Calculated properties

| Formula | Functional | Remark | Thermochemical onset at 0 K [eV] |
|---|---|---|---|
| gas-phase dissociative ionization e⁻ + Ge(OMe)2 → Ge(OMe)⁺ + OCH3 + 2 e⁻ | PBE0-D3(BJ)//ωB97X-D3(BJ) | not checked against measurements | 10.30 |
| dissociative attachment process e + TaF3(NH2) → F⁻ + TaF2(NH2) in the gas phase | ωB97M-V//ωB97X-D3(BJ) | not checked against measurements | 2.39 |
| gas-phase dissociative electron attachment e⁻ + SiCl2(OEt) → SiCl(OEt) + Cl⁻ | B2GP-PLYP-D3(BJ)//ωB97X-D3(BJ) | not checked against measurements | -0.83 |
| the gas-phase dissociative electron attachment e⁻ + GeCl3(NMe2) → GeCl3⁻ + NMe2 | r²SCAN-D4//ωB97X-D3(BJ) | not checked against measurements | -0.97 |